GdMgAlO4 (Pnma) by r2SCAN (remark: the magnetic order is undecided) => largest atomic moment 6.83 μB, lead of parallel spins over the best other order -0.2 meV per magnetic atom